C10H18N4O4S3 [P-1]
functional: r²SCAN+rVV10
mh* (10° from a): 1.9 mₑ
hole effective mass at 12° from the b axis: 7.7 mₑ
hole effective mass mh* at 6° from the (001) normal: 25 mₑ

MoGa2ScO6 [C2/c]
functional: r²SCAN+U
hole effective mass at 3° from the c axis: 4.6 mₑ
hole effective mass mh* at 3° from the (100) normal: 5.9 mₑ
hole effective mass along the b axis: 6.2 mₑ